hcp Nb (P63/mmc) | r2SCAN meta-GGA | average DOS within approximately ±0.2 eV of the Fermi level: 1.303 states/eV per atom | average band velocity magnitude at E_F: 4.840 10⁵ m/s
ordered Ge0.5Sn2.5N4 (F-43m), +3% uniaxial strain along [001] | DFT-LDA | calculated minimum direct band gap: 0.224 eV